Simulation summary

compound & functional & remark & fragmentation energy at 0 K [eV] \\
\hline
the gas-phase dissociation Ru(EtCp)Et(CO)⁻ (rearranged) → Ru(EtCp)(CO)⁻ + C2H5 & ωB97M-V//ωB97X-D3(BJ) & not checked against measurements & 2.55 \\